## monoclinic HgCaNa₂F₈ (P2/m)
r2SCAN shifted to the HSE06 gap results
calculated onset above band gap: 0.04 eV
onset of direct absorption at 10 per μm: 1.46 eV
direct absorption at 589 nm: 21 per μm
efficiency of an ideal solar cell 0.5 μm thick by direct absorption: 28.8 %

## Er2SiBr2 (P-3m1)
r2SCAN+rVV10 shifted to the HSE06 gap results
remark: 4f levels left out
calculated onset above band gap: 0.51 eV
onset of direct absorption at 10 per μm: 0.81 eV
direct absorption at 589 nm: 36 per μm
efficiency of an ideal solar cell 0.5 μm thick by direct absorption: 2.5 %

## monoclinic PuCu₂Ra₂Se₅ (C2/m)
r2SCAN+rVV10 shifted to the HSE06 gap results
calculated onset above band gap: 0.13 eV
onset of direct absorption at 10 per μm: 0.80 eV
direct absorption at 589 nm: 7.8 per μm
efficiency of an ideal solar cell 0.5 μm thick by direct absorption: 2.6 %

## rhombohedral CrY₃Na₄S₈ (R3̄m)
r2SCAN shifted to the HSE06 gap results
calculated onset above band gap: 0.36 eV
onset of direct absorption at 10 per μm: 3.08 eV
direct absorption at 589 nm: 0.00 per μm
efficiency of an ideal solar cell 0.5 μm thick by direct absorption: 9.5 %

## tetragonal AlFeCoO₄ (P4₁)
r2SCAN+U shifted to the HSE06 gap results
calculated onset above band gap: 0.08 eV
onset of direct absorption at 10 per μm: 3.15 eV
direct absorption at 589 nm: 0.00 per μm
efficiency of an ideal solar cell 0.5 μm thick by direct absorption: 10.2 %

## ScAsSe (Pnma)
r2SCAN shifted to the HSE06 gap results
calculated onset above band gap: 0.69 eV
onset of direct absorption at 10 per μm: 1.36 eV
direct absorption at 589 nm: 30 per μm
efficiency of an ideal solar cell 0.5 μm thick by direct absorption: 6.6 %

## Ba2ZrTiS6 (R-3m)
r2SCAN shifted to the HSE06 gap results
calculated onset above band gap: 0.53 eV
onset of direct absorption at 10 per μm: 1.66 eV
direct absorption at 589 nm: 26 per μm
efficiency of an ideal solar cell 0.5 μm thick by direct absorption: 15.6 %

## Nb2VO6 (P42/mnm)
r2SCAN+U shifted to the HSE06 gap results
calculated onset above band gap: 0.12 eV
onset of direct absorption at 10 per μm: 1.26 eV
direct absorption at 589 nm: 40 per μm
efficiency of an ideal solar cell 0.5 μm thick by direct absorption: 25.8 %